Compound & Symmetry & System & Theory & Remark & Bulk modulus [GPa] & experiment \\
\hline
PbCo$_2$Mg$_2$ & P4/mbm & - & SevenNet-l3i5 (machine-learned potential) & doubtful: it relaxed to a cell whose proportions differ from the given one's by over 8% & 68 & - \\
KLaSeTe & R3m & in the LaTlSeTe lattice & PBEsol & - & 35 & - \\
V$_4$Hf$_3$N$_7$ & C2/m & in the Hf$_3$Nb$_4$N$_7$ lattice & MACE-MPA-0 (machine-learned potential) & - & 137 & - \\
delafossite ScAgO2 & R-3m & - & SevenNet-l3i5 (machine-learned potential) & - & 124 & - \\
SrO & P6$_3$/mmc & - & optB88-vdW & doubtful & 75 & SrO (phase not stated): bulk modulus 87.7 GPa (80 K, from single-crystal elastic constants) \\
HgAg4 & Immm & - & PBEsol & - & 110 & - \\
ordered CaSe$_{0.25}$Te$_{0.75}$ & Cmmm & - & r2SCAN & - & 42 & - \\
Bi$_2$Ag & P$\bar{3}$m1 & - & vdW-DF2 & - & 36 & - \\
CdGa2SnAs4 & I-42m & - & r2SCAN & - & 63 & - \\
Zn$_5$Mg$_2$O$_7$ & Imm2 & Imm2 site ordering, fraction of unlike pairs = 29% & MACE-MPA-0 (machine-learned potential) & - & 126 & - \\
PtPd$_3$CoCu$_5$ & Pmm2 & - & MACE-MPA-0 (machine-learned potential) & - & 147 & - \\
FeV$_{11}$ & Immm & - & PET-OMat-S (machine-learned potential) & - & 179 & - \\